DFT results

1. wurtzite AlN (space group P63mc), Sc on Al's site next to Zr on Al's site, charge -1, spin 1, about Cs symmetry, nucleus: Al with 4 N at 1.84 to 1.90 Å, 3.19 Å from the atom with the most spin, mean of 2 alike: PBEsol on HSE06 geometries (remark: the isotropic part lacks core polarization) isotropic hyperfine parameter a for ²⁷Al 2.82 MHz, ²⁷Al anisotropic hyperfine constant b (A∥ = a + 2b) 0.39 MHz
2. alpha-Al2O3 (space group R-3c), Zn on Al's site next to a vacancy of Al, charge -2, spin 1, about C1 symmetry, nucleus: Al with 6 O at 1.80 to 2.06 Å, 1.87 Å from the atom with the most spin: hybrid DFT (HSE06) (remark: the isotropic part lacks core polarization) isotropic hyperfine parameter a for ²⁷Al -9.58 MHz, ²⁷Al anisotropic hyperfine constant b (A∥ = a + 2b) 0.58 MHz